Calculated properties

Calculations on GaIn3N2Sb2 [#6] with rev-vdW-DF2 yield a reflectance at 589 nm of 59.84 %, a RI at 589 nm of 2.136, an imaginary refractive index (589 nm) of 3.382, a RI at 193 nm of 1.071 and an imaginary refractive index (193 nm) of 1.856.
Calculations on V2TaGe6 [#21] (using the Hf2TaGe6 cell parameters) with DFT-PBEsol yield an average DOS within approximately ±0.2 eV of the Fermi level of 0.592 states/eV per atom.
With DFT-PBEsol, we obtain for W2CoPt [Pmmm] (remark: without LO-TO splitting) an ω_max(Γ) of 237 cm^-1.
With mBEEF, we obtain for PtGa [#221] an average DOS within approximately ±0.2 eV of the Fermi level of 0.369 states/eV per atom and a mean Fermi velocity ⟨v_F⟩ of 8.526 10⁵ m/s.
With DFT (LDA), we obtain for CuGa4AlTe8 [P-42m] (remark: doubtful: the gap is so narrow that the bands may be inverted) an effective mass of electrons of 0.07 m_0.
With DFT-PBEsol, we obtain for CdMn3Se2Te2 [#160] (at 1 GPa) (remark: not the ground state) a volumetric change of -2.478 %.
With MS2, we obtain for Mg2RuH6 [#225] (at 6 GPa) (remark: doubtful) a reciprocal of the direction-averaged inverse hole effective mass of 7.487 m_0.
With DFT-r2SCAN, we obtain for ZrTiPd2Si2 [P-4m2] a formation energy per atom of -0.76 eV per atom.